We ran r2SCAN on barium lead oxide (Ba4Pb3O10) (No. 64) and found that its static k value is 24.4.
We ran HSE06 on TlBiF4 (P4/mmm) and found that its computed direct band gap is 5.03 eV.
We ran r²SCAN, of the electrons alone, at long wavelengths on lithium beryllium fluoride (LiBe2F5) (No. 5) and found that its birefringence is 0.001 and its RI is 1.350.
We ran PET-MAD on Hf2Ni intermetallic (No. 140) (temperature: 1200) and found that its average linear CTE (300–1200 K, MD with a universal MLIP) is 10.2 10⁻⁶/K and its difference between the highest and lowest axial thermal expansion coefficients over 300–1200 K from molecular dynamics with a universal machine-learning potential is 4.5 10⁻⁶/K.